{"formula": "beryllium zinc sulfide BeZnS2", "sg": "Cm", "case": "(11-20) facet, 3.6 Å thick layer", "xc": "PBEsol", "VBM depth below vacuum [eV]": 6.53}
{"formula": "ScRh4", "sg": "I4/m", "case": "(110) surface, 12.9 Å film", "xc": "r²SCAN", "average distance from each atom to its closest neighbor [angstrom]": 2.625, "geometric slab thickness excluding atomic radii [angstrom]": 11.71, "minimum atomic pair distance r_min [angstrom]": 2.590}
{"formula": "Ca3FeO4", "sg": "Pm-3m", "xc": "HSEsol", "remark": "doubtful: the run may have ended in a false, metastable or unconverged electronic or spin state", "calculated bandgap energy [eV]": 0.00}
{"formula": "RhNiCuGa", "sg": "F-43m", "case": "(110) surface, 8.2 Å film", "xc": "optB88-vdW", "remark": "doubtful", "N(E) within ~0.2 eV of EF [states/eV per atom]": 0.738}
{"formula": "W2Mo3S4Se6", "sg": "Cm", "xc": "HSE06+D3(BJ)", "directionally averaged hole effective mass (harmonic mean) [mₑ]": 0.751}
{"formula": "iridium rhodium zinc silicide IrRhZnSi", "sg": "F-43m", "case": "(110) facet, 8.4 Å thick layer", "xc": "PBEsol", "N(E) within ~0.2 eV of EF [states/eV per atom]": 0.461}
{"formula": "Hf-Cr-Fe-Al compound HfCrFeAl", "sg": "F-43m", "xc": "PBEsol", "ΔEf [eV per atom]": -0.21}
{"formula": "Sn3GeSi2", "sg": "Cm", "xc": "r²SCAN", "ΔEf [eV per atom]": 0.12}
{"formula": "Ga-Al compound GaAl5", "sg": "P-6m2", "case": "(11-20) facet, 8.5 Å thick layer", "xc": "MS0", "remark": "doubtful", "N(E) within ~0.2 eV of EF [states/eV per atom]": 0.354}
{"formula": "calcium nickel phosphide Ca2Ni3P4", "sg": "P-4m2", "case": "platinum at the nickel position (site 1 of 3), substituted fraction x = 1/12", "xc": "HSE06", "ΔE_sub [eV]": -0.16}
{"formula": "CuAlTe2", "sg": "P3m1", "xc": "r²SCAN", "bulk elastic modulus [GPa]": 52}
{"formula": "La-Ru-Co compound La2RuCo3", "sg": "P6_3/mmc", "case": "iridium at the ruthenium position, substituted fraction x = 1/6", "xc": "r²SCAN", "ΔE_sub [eV]": -1.00}